DFT results

Q: What does DFT (LDA) give for PbSnP2 (space group P3m1)?
A: The volume is 29 Å³ per atom.

Q: What does DFT-PBEsol give for the TiTaSi2(010) surface (space group P-6m2) (film thickness 7.3 Å)?
A: The density of states within about 0.2 eV of the Fermi level is 0.813 states/eV per atom.